Formula, Symmetry, Case, Theory, Remark, Result
NbCoTe2, P3m1, "2D sheet, 2 layers", HSE06+D3(BJ), -, calculated lowest direct band-gap energy E_dir 0.209 eV
ZrTiS4, P2/m, "2D sheet, 1 layer", HSE06+D3, -, calculated lowest direct band-gap energy E_dir 1.304 eV; mh* (harmonic average over directions) 0.225 m_0
CsOsNO3, Pnma, "(010) surface, 10.9 Å film", PBEsol, -, calculated lowest direct band-gap energy E_dir 2.778 eV
Hf3PtS8, P2/m, "2D sheet, 1 layer", HSE12, -, calculated lowest direct band-gap energy E_dir 2.410 eV; mh* (harmonic average over directions) 0.373 m_0
LaSeCl, Pnma, "(100) surface, 15.0 Å film", HSE06, -, calculated lowest direct band-gap energy E_dir 2.193 eV
Li2TeF6, P-31m, -, HSEsol, -, calculated lowest direct band-gap energy E_dir 5.515 eV; mh* (harmonic average over directions) 1.337 m_0
Y2NBi, P4/nmm, "(100) surface, 4.5 Å film", HSEsol, -, calculated lowest direct band-gap energy E_dir 1.255 eV
BaScAuTe3, Cmcm, "(110) surface, 12.5 Å film", HSE06, "doubtful: the cells may differ in a second way, such as a distortion that only some of them made, so their differences needn't come from the stated change", calculated lowest direct band-gap energy E_dir 1.640 eV
PbVAsO6(11-20) slab, P312, 10.0 Å film, HSE06, -, calculated lowest direct band-gap energy E_dir 2.933 eV
HC2N3, Cmc21, "(110) surface, 3.9 Å film", HSE06, -, calculated lowest direct band-gap energy E_dir 4.163 eV
BaHfS3, Cmcm, -, LDA, -, calculated lowest direct band-gap energy E_dir 0.296 eV
MgSnSi2O6, R3, "2D sheet, 3 layers", LDA, -, calculated lowest direct band-gap energy E_dir 1.994 eV